{"formula": "MoNiAl10", "sg": "R-3", "xc": "HSEsol", "density of states N(E) averaged over approximately EF ± 0.4 eV [states/eV per atom]": 0.384}
{"formula": "ordered Ba₀.₅Sr₀.₅Si₂", "sg": "P2/m", "xc": "DFT-r2SCAN", "transverse elastic wave velocity in the polycrystal [km s⁻¹]": 3.327, "θD^el [K]": 376.7}